Simulation summary

Within PET-OMat-S (machine-learned potential), HgMnTe2 in P3m1, No. 156 (remark: not the ground state) is found to have a lowest optical-branch frequency at the BZ center (negative for an imaginary mode) of 26.32 cm-1. Within GGA-PBEsol, Fe2InN in P63/mmc is found to have a B0 of 184 GPa. ordered Ga0.6Al0.4As in I-4m2, No. 119 (+2% (001) biaxial strain, out-of-plane dimension fixed) was studied in PET-MAD-S 1.6 (machine-learned potential), where its strain-induced change in total energy equals 8.191 meV atom⁻¹ and its mean biaxial stress (tension positive) equals 2.766 GPa. Within HISS, ordered Mg0.5Cd0.5Ag in P4/mmm, No. 123 (remark: doubtful) is found to have a mean carrier speed at the Fermi energy of 12.83 10⁵ m/s.